Calculated properties

1. Al9Sc2Mg (P4/mmm, no. 123), neutral Sc-on-Mg antisite, 48-atom supercell, elemental reference states: r²SCAN+D3(BJ)-ATM ΔEf -2.11 eV
2. Ti2S3 (P-31c), neutral S interstitial, 40-atom cell, Ti-rich: DFT-HSE06 (remark: doubtful: it includes the strain energy of another functional's geometry) ΔEf 5.30 eV
3. TaCo7 (Fm-3m), neutral Co vacancy (next to 12 Co), 32-atom cell, Ta-rich: DFT-r2SCAN ΔEf 1.86 eV
4. tetragonal germanium monophosphide, neutral missing Ge atom, 32-atom supercell, Ge-rich conditions: DFT-PBEsol (remark: doubtful) ΔEf 1.58 eV
5. Nb2MoN3 (P-6m2), neutral Mo-on-Nb antisite (site 2 of 3), 48-atom cell, from the pure elements: TM (remark: doubtful: it includes the strain energy of another functional's geometry) ΔEf 1.96 eV
6. Ga7P2As2Sb3 (Cm), neutral Sb vacancy (site 1 of 3), 42-atom cell, from the pure elements: BLYP (remark: doubtful: it includes the strain energy of another functional's geometry) ΔEf 0.57 eV
7. WNb6C2N5 (P1, no. 1), neutral missing N atom (site 5 of 5), 28-atom supercell, elemental reference states: MACE-MPA-0 (machine-learned potential) ΔEf 2.96 eV
8. PdPtTi2Ge2 (Pm, no. 6), neutral Pd-on-Pt antisite (site 3 of 4), 48-atom supercell, elemental reference states: PET-OMat-S (machine-learned potential) ΔEf 0.76 eV
9. AgFr2F6 (Fm-3m, no. 225), neutral missing Ag atom, 36-atom supercell, elemental reference states: AM05 (remark: doubtful: it includes the strain energy of another functional's geometry) ΔEf 6.69 eV
10. Hf2Zr5C3N4 (Cm), neutral Zr vacancy (site 1 of 5), 42-atom cell, from the pure elements: DFT-PBEsol ΔEf 8.47 eV
11. Zn2Rh2Ba (I4/mmm, no. 139), neutral missing Ba atom, 25-atom supercell, elemental reference states: PET-MAD-S 1.6 (machine-learned potential) ΔEf 3.21 eV
12. Cr3W (P4/mmm, no. 123), neutral interstitial B atom, 32-atom supercell, W-rich conditions: DFT-r2SCAN (remark: doubtful) ΔEf 1.62 eV
13. PtCoMo6 (P4/mmm, no. 123), neutral Co-on-Mo antisite (next to 2 Co, 8 Mo and 2 Pt), 32-atom supercell, elemental reference states: DFT-HSE06 (remark: doubtful: it includes the strain energy of another functional's geometry) ΔEf 0.48 eV
14. AuNi3Sb8 (R-3, no. 148), neutral Sb-on-Ni antisite, 48-atom supercell, elemental reference states: DFT-PBEsol ΔEf 1.75 eV
15. ordered Mg0.5Zn0.5S0.25Te0.75 (Pm, no. 6), neutral missing Mg atom (next to 4 Te), 32-atom supercell, elemental reference states: r²SCAN+D3(BJ)-ATM (remark: doubtful: it includes the strain energy of another functional's geometry) ΔEf 3.80 eV
16. RuV2 (P-3m1, no. 164), neutral missing vanadium atom (next to 5 Ru and 9 V), 36-atom supercell, V-rich conditions: DFT-r2SCAN ΔEf 3.18 eV
17. ZrTiGe2O8 (Cm), neutral O vacancy (site 8 of 8), 36-atom cell, from the pure elements: SevenNet-l3i5+D3(BJ) (machine-learned potential) ΔEf 4.96 eV
18. ordered InP0.25As0.75 (Pmn2_1, no. 31), neutral missing As atom (site 1 of 3), 32-atom supercell, elemental reference states: PET-OMAD-S (machine-learned potential) ΔEf 2.15 eV
19. Ru3Sc3Ge2Si (P-62m, no. 189), neutral missing Sc atom, 27-atom supercell, elemental reference states: r²SCAN+rVV10 ΔEf 4.07 eV
20. Pd4Ti3 (R-3, no. 148), neutral missing Ti atom, 28-atom supercell, Pd-rich conditions: vdW-DF3-opt2 (remark: doubtful: it includes the strain energy of another functional's geometry) ΔEf 0.32 eV
21. Pd2Ca6Ge (P31m, no. 157), neutral Ca-on-Pd antisite, 27-atom supercell, elemental reference states: PET-MAD-S 1.6 (machine-learned potential) ΔEf 3.05 eV
22. NbWAl6 (C2/m), neutral Al vacancy (next to 8 Al, 2 Nb and 2 W), 24-atom cell, from the pure elements: DFT-r2SCAN ΔEf 0.75 eV
23. TlPt5As (P4/mmm, no. 123), neutral missing Pt atom (12-fold site), 28-atom supercell, elemental reference states: PET-OMAD-S (machine-learned potential) ΔEf 0.47 eV
24. Zn3CuSc3Si2 (P31m, no. 157), neutral Sc-on-Zn antisite, 27-atom supercell, elemental reference states: DFT-PBEsol ΔEf 0.93 eV